At the LAK level, copper disulphide (CuS2) (Pnnm, No. 58) (structure optimized with r2SCAN, axes chosen so that b > a > c) shows an average Fermi velocity of 5.97 ×10⁵ m/s. At the HSE06-D3//r2SCAN+rVV10 level, NMe3 adsorbed on Si0.5Ge0.5(100)-(2×1), with one H on each dimer atom (adsorbed as the whole molecule, 0.82 per square nanometre) (remark: not checked against measurements; one random arrangement of the alloy) shows a binding energy to the surface (negative if bound) of -0.34 eV. According to PBEsol, silver at the coincidence-lattice interface of copper (111) with the tantalum-terminated (0001) face of WC-type TaN (one impurity atom per 0.66 nm², near-coincidence match of 4:3 surface cells, in-plane rotation 30°, misfit accommodated by straining TaN -0.6% and -0.6%) (remark: the same calculation in r2SCAN missed its lab check; an idealized interface, with no sites tried inside the TaN; the conductor would break within itself first) has a Rice-Wang change in work of separation per solute atom, solute on the TaN fracture surface (negative if embrittling) of -0.74 eV. At the scalar-relativistic Hartree-Fock level, an isolated neutral Cd–Cs atom pair (lowest state found, E(AB) − E(A) − E(B)) (remark: not checked against measurements) shows an energy relative to the separated atoms at R = 1.4 Å of 61.84 eV, an energy relative to the separated atoms at R = 1.5 Å of 43.78 eV, an energy relative to the separated atoms at R = 1.6 Å of 31.55 eV, an energy relative to the separated atoms at R = 1.8 Å of 17.17 eV, an energy relative to the separated atoms at R = 2 Å of 9.930 eV and an energy relative to the separated atoms at R = 2.2 Å of 6.068 eV. According to r2SCAN, Sc-doped tetragonal (P42/nmc) Hf0.5Zr0.5O2 with Sc on 12.5% of cation sites and compensating vacancies on 3.12% of O sites (σ = 0, single SQS configuration, Hf14Zr14Sc4O62) (remark: not checked against measurements; the tetragonal cell has distorted in this method) has a shortest cell edge in the pseudocubic setting of 5.072 angstrom, an intermediate axis length of the pseudocubic unit cell of 5.094 angstrom and a maximum pseudocubic lattice parameter of 5.171 angstrom. At the RPBE level, CO/TiN(111) (Ti-terminated, clean) (adsorbed as the whole molecule, 1.08 per square nanometre) (remark: the same calculation in r2SCAN+rVV10 missed its lab check; the slab's magnetism is unchecked) shows a binding energy to the surface (negative if bound) of -2.48 eV. At the r2SCAN-D4//ωB97X-D3(BJ) level, the formation of MoO(NH2)(OH)Br2 from MoO2Br2 and NH3 via gas-phase addition (remark: not checked against measurements) shows a singlet TS enthalpy relative to isolated reactants (T = 298 K) of 82.1 kJ mol⁻¹. At the RPBE + transition-state theory with r2SCAN vibrations level, Rh-Si divacancy in RhSi (Pnma) (remark: the same calculation in r2SCAN missed its lab check on diffusion in compounds; a lower path may exist) shows a log10(D_defect,a / cm² s⁻¹) at 300 °C of -13.5. At the ωB97M(2)//PBE0-D3(BJ) level, the gas-phase reaction Mo(acac)3 → Mo(acac)2(CH3) + CH3C(O)CHCO (acac: acetylacetonate) (remark: not checked against measurements) shows a ΔHr(T = 298 K) of 318.0 kJ mol⁻¹. At the PW6B95-D3(BJ)//ωB97X-D3(BJ) level, the reactant-side complex (gas-phase ligand exchange, MoI4 + SiH2Cl2 → MoClI3 + SiH2ClI) (multiplicity = 3) (remark: not checked against measurements) shows an enthalpy at 298 K with respect to the infinitely separated reactants of -16.3 kJ mol⁻¹. At the ωB97M-V//ωB97X-D3(BJ) level, gas-phase dissociative attachment (e + Ga(OH)2 → OH⁻ + Ga(OH)) (remark: not checked against measurements) shows a thermochemical reaction threshold ΔE(0 K) of 0.35 eV. According to r2SCAN ΔSCF on r2SCAN+rVV10 geometries, a surface Cu atom (bonded to 9 Cu, and to N of the adsorbate; 0.2 Å above the adsorbate-free surface's top heavy atom) beside reacted (3-dimethylaminopropyl)dimethylindium (split into C6H15InN (on Cu) and CH3 (on Cu)) on clean Cu(111) surface (surface coverage 1.14 nm⁻²) (remark: its lab check passed, but had no case like this; other products may be lower) has a Cu 2p3/2 binding energy (referenced to the Fermi level, calibrated to one measured line) of 932.43 eV, a Cu 2p3/2 core-level shift with respect to the substrate line of -0.37 eV, a Cu 2p3/2 CLS in the initial-state approximation, relative to the substrate peak of -0.33 eV and a final-state (screening) contribution to the Cu 2p3/2 binding energy shift from the substrate line of -0.04 eV. According to r2SCAN-D4//ωB97X-D3(BJ), the gas-phase reaction of Ru(OH) with a free electron to produce Ru and the OH⁻ anion (remark: not checked against measurements; an atom's spin-orbit lowering may be too small) has a thermochemical reaction threshold ΔE(0 K) of 1.74 eV. At the PBEsol (partly with r2SCAN force constants) + T-matrix and Boltzmann transport level, carbon-site arsenic (As_C) in 3C-carborundum (F-43m, No. 216) (+1 charge state, 1 × 10²⁰ defects per cm³, at 300 K within the relaxation time approximation, excluding scattering by free carriers) (remark: the same calculation in r2SCAN missed its lab check on dopants that give free carriers; the defect's scattering is probably a little low; may not be converged in the phonon mesh) shows a phonon frequency f_50 at 50% of the accumulated κph of 2.6 THz and a MFP below which phonons contribute 50% of the lattice thermal conductivity of 980 nm. At the LDA level, tetragonal (P42/nmc) Hf0.5Zr0.5O2 with Sn on 6.25% of the cation sites (clamped to the polar phase's (111) plane at 0% biaxial strain, in its own lowest orientation, one quasi-random Hf15Zr15Sn2O64 cell) (remark: not checked against measurements) shows a calculated band gap (counting any defect levels) of 4.01 eV. At the optB88-vdW//rev-vdW-DF2 level, the surface reaction IrCl3* + B* ⟶ IrCl2* + BCl* on the Ir(111) slab (remark: this method puts whole depositions too far uphill; a bond is so stretched that an adsorbate may be little more than its pieces) shows a surface reaction energy ΔE, each adsorbate in its own cell of -0.96 eV. At the r2SCAN level, a Ga atom (bonded to 4 O; 2.32 Å from the defect) at interstitial H (charge +1; as a hydroxyl; nearest metals Ga at 2.3 Å, Zn at 2.4 Å, Zn at 2.5 Å, Ga at 2.6 Å and Zn at 3.2 Å) in a-InGaZnO4 obtained at a quenching rate of 3 K ps⁻¹ (remark: not checked against measurements; a learned potential made the glass; without the cell's charged background, about 0.2 eV higher per unit of positive charge; with the core hole its sign may differ) shows a ΔEB(Ga 1s, initial state) with respect to the pristine-film Ga average of -0.30 eV and a defect-induced initial-state shift in the Ga 1s binding energy of the same atom of -0.04 eV. At the rev-vdW-DF2 level, a 2-atom Ni cluster on the bare AlN(10-10) surface (lowest total energy among the structures sampled, no cluster-surface reaction) (remark: the same calculation in r2SCAN+rVV10 missed its lab check) shows an average adatom–adatom binding energy per atom of the cluster, isolated-adatom reference (positive = attractive) of 0.64 eV, an energy cost of splitting off one atom as an isolated adatom of 1.29 eV and a formation energy per metal atom (reference: bulk metal) of 1.37 eV. At the HSE06 level, a chlorine interstitial defect (Cl_i) in gallium monophosphide (GaP) (at the energy minimum of the migration path) (remark: a rival form or path lies close; not checked against measurements) shows a minimum principal component of the elastic dipole tensor, charge state +1, Fermi level at the valence band maximum (positive for expansion) of 7.1 eV, an elastic dipole P_mid (intermediate eigenvalue, positive for outward expansion of the crystal), charge +1, EF = VBM of 7.2 eV and a largest elastic dipole eigenvalue at charge +1, Fermi energy at the valence-band maximum (positive if the lattice expands) of 25.3 eV. According to HSE06, polar o-HfO2 with 18.8% of the cations replaced by Sm and 4.69% of the O sites left vacant as compensation (fully relaxed (zero stress), one Hf26Sm6O61 SQS realization, single ferroelectric domain, Voigt axes 1 ∥ long lattice vector and 3 ∥ P counted from fluorite) (remark: not checked against measurements; the polar phase is strongly distorted) has an elastic stiffness coefficient c44 (Voigt notation) of 79 GPa, an elastic stiffness coefficient c55 (Voigt notation) of 62 GPa and an elastic stiffness coefficient c66 (Voigt notation) of 77 GPa. According to harmonic transition-state theory on optB88-vdW//rev-vdW-DF2, the reaction (Cp)* → CHCHCHCHCH* on Co(0001) (remark: the same calculation in rev-vdW-DF2 missed its lab check on barriers) has a log10(kf/s⁻¹) at 200 °C of 4.1, a log10(kf/s⁻¹) at 300 °C of 5.6, a log10(kf/s⁻¹) at 400 °C of 6.6 and a log₁₀ of the backward rate constant kb (s⁻¹) at 300 °C of 8.5. At the r2SCAN+rVV10//rev-vdW-DF2 level, the dissociation step Mo(HF)NF(ad) → MoNF(ad) + HF(ad) on β-Mo2N(001) with mixed Mo/N termination (remark: this method puts whole depositions too far uphill) shows a surface reaction energy ΔE, each adsorbate in its own cell of -0.22 eV. At the HSE06 ΔSCF on r2SCAN+rVV10 geometries level, a Br atom (bonded to Hf; accepting 2 H bonds from O; one of 4 alike) of intact adsorbed HfBr4 on hydroxylated α-Al2O3(0001) (15.3 bridging OH/nm²) (surface coverage 0.73 nm⁻²) (remark: not checked against measurements) shows a Br 3d5/2 CLS vs. Hf-bonded Br in gas-phase HfBr4 of -3.83 eV. According to ωB97M-V//ωB97X-D3(BJ), anion dissociation (SbH2(NCO)⁻ → SbH(NCO)⁻ + H, gas phase) (remark: not checked against measurements) has a dissociation energy D_0 of 1.75 eV.